Within r2SCAN, PaRuSn in F-43m is found to have a Fermi velocity of 2.11 10⁵ m/s.